1. monoclinic hafnium oxide (P21/c, monoclinic), N–Sr complex (NO–SrHf), charge +2, spin 1/2, on the O site with 3 Hf at a mean 2.08 Å, about C1 symmetry, nucleus: Hf with 7 O at 2.05 to 2.25 Å and 1 N at 2.91 Å, 2.91 Å from the atom with the most spin: r2SCAN on HSE06 geometries Voronoi spin population of the atom 0.007 electrons
2. 4H-silicon carbide, Mg–O complex (Mg_Si–O_i), 4H polytype, charge -1, spin 1/2, on the quasi-cubic site of Si, about Cs symmetry, nucleus: Si with 4 C at 1.81 to 1.88 Å, 1.81 Å from the atom with the most spin, mean of 2 alike: DFT-HSE06 Voronoi spin population of the atom 0.007 electrons, integrated s spin density inside the atomic PAW sphere -0.004 electrons, atomic p spin population ρp (PAW sphere) -0.010 electrons, Nd↑ − Nd↓ in the atom's PAW sphere 0.012 electrons